compound	system	functional	remark	result
a-Ga-Zn-O (cation ratio Ga:Zn = 2:1)	Ga atom (bonded to 4 O; to 5 O without the defect; 2.45 Å from the defect) at an O vacancy (charge +2; the missing O was bonded to 3 Ga and 1 Zn; nearest metals Ga at 2.4 Å, Ga at 2.4 Å, Ga at 2.5 Å, Zn at 2.7 Å and Zn at 3.0 Å)	LAK on r2SCAN geometries	such values missed their lab check; a learned potential made the glass; includes a lasting rearrangement of the glass	⁷¹Ga quadrupolar coupling constant C_Q 15.0 MHz
a-In-Ga-O (cation ratio In:Ga = 2:1)	Ga atom (with a share of the trapped electrons; neighbours O at 1.87, 1.95 and 1.97 Å; nearest metal In at 2.65 Å; 1.81 Å from the defect) at an O vacancy holding one H (charge -1; as H on metal; the missing O was bonded to 2 In and 1 Ga; nearest metals In at 1.6 Å, Ga at 1.8 Å, In at 2.2 Å, In at 3.5 Å and In at 3.5 Å)	LAK on r2SCAN geometries	such values missed their lab check; a learned potential made the glass; it may ionize in a larger cell; metals trap two of the electrons, and in HSE06 such forms are almost never as stable as charge +1	⁷¹Ga quadrupolar coupling constant C_Q 18.8 MHz; quadrupolar asymmetry parameter η_Q 0.30
glassy Ga2O3	Ga atom (bonded to 4 O; 3.71 Å from the defect) at an O vacancy holding one H (charge +1; as H on metal; the missing O was bonded to 3 Ga; nearest metals Ga at 1.9 Å, Ga at 2.1 Å, Ga at 2.1 Å, Ga at 3.0 Å and Ga at 3.2 Å)	r2SCAN meta-GGA	such values missed their lab check; a learned potential made the glass; the sign means little, as η is near 1	⁷¹Ga quadrupolar coupling constant C_Q 21.6 MHz; quadrupolar asymmetry parameter η_Q 0.99
a-In-Ga-O (cation ratio In:Ga = 1:2)	Ga atom (with a share of the trapped electrons; neighbours O at 1.84, 1.90 and 1.93 Å; nearest metal Ga at 2.62 Å; 1.62 Å from the defect) at an O vacancy with one H 2.3 Å away (charge -1; as H on metal; the missing O was bonded to 1 In and 3 Ga; the metals nearest to the vacant site are Ga at 1.6 Å, Ga at 1.7 Å, Ga at 2.3 Å, In at 2.7 Å and Ga at 3.3 Å)	HSE06 on r2SCAN geometries	such values missed their lab check; a learned potential made the glass; metals trap two of the electrons, and in HSE06 such forms are almost never as stable as charge +1	⁷¹Ga quadrupolar coupling constant C_Q -13.1 MHz; quadrupolar asymmetry parameter η_Q 0.81
amorphous In-Ga oxide (In:Ga = 1:5)	Ga atom (bonded to 5 O; 3.94 Å from the defect) at an O vacancy holding two H (charge 0; as two H on metals; the missing O was bonded to 3 Ga; nearest metals Ga at 1.9 Å, Ga at 2.0 Å, Ga at 2.1 Å, Ga at 3.7 Å and Ga at 3.9 Å)	LAK on r2SCAN geometries	such values missed their lab check; a learned potential made the glass	⁷¹Ga quadrupolar coupling constant C_Q -14.6 MHz
amorphous InGaZnO_x (In/Ga/Zn molar ratio 2/3/1)	Ga atom (bonded to 5 O; 2.31 Å from the defect) at interstitial H (charge +1; as a hydroxyl; nearest metals Ga at 2.3 Å, Ga at 2.6 Å, In at 2.6 Å, In at 3.0 Å and Ga at 3.0 Å)	LAK on r2SCAN geometries	such values missed their lab check; a learned potential made the glass	⁷¹Ga quadrupolar coupling constant C_Q 11.7 MHz
a-Ga-Zn-O (cation ratio Ga:Zn = 5:1)	Ga atom (bonded to 4 O; 3.77 Å from the defect) at an O vacancy (charge +2; the missing O was bonded to 3 Ga; nearest metals Ga at 1.8 Å, Ga at 2.4 Å, Ga at 2.6 Å, Ga at 2.9 Å and Ga at 3.3 Å)	r2SCAN meta-GGA	such values missed their lab check; a learned potential made the glass; includes a lasting rearrangement of the glass	⁷¹Ga quadrupolar coupling constant C_Q 19.4 MHz; quadrupolar asymmetry parameter η_Q 0.87
amorphous In-Ga-Zn oxide (In:Ga:Zn = 1:3:2)	Ga atom (bonded to 4 O; 2.67 Å from the defect) at interstitial H (charge -1; as a hydroxyl; nearest metals Ga at 2.4 Å, Ga at 2.7 Å, Ga at 2.7 Å, Zn at 2.7 Å and Zn at 2.7 Å)	r2SCAN meta-GGA	such values missed their lab check; a learned potential made the glass; metals trap two of the electrons, and in HSE06 such forms are almost never as stable as charge +1; includes a lasting rearrangement of the glass; the sign means little, as η is near 1	⁷¹Ga quadrupolar coupling constant C_Q 25.4 MHz; quadrupolar asymmetry parameter η_Q 0.90
amorphous InGaZnO_x (In/Ga/Zn molar ratio 3/2/1)	Ga atom (bonded to 4 O; 3.76 Å from the defect) at interstitial H (charge -1; as a hydroxyl; nearest metals Ga at 2.5 Å, In at 2.6 Å, Zn at 2.6 Å, Zn at 3.0 Å and In at 3.1 Å)	LAK on r2SCAN geometries	such values missed their lab check; a learned potential made the glass; it may ionize in a larger cell; metals trap two of the electrons, and in HSE06 such forms are almost never as stable as charge +1; includes a lasting rearrangement of the glass	⁷¹Ga quadrupolar coupling constant C_Q 16.4 MHz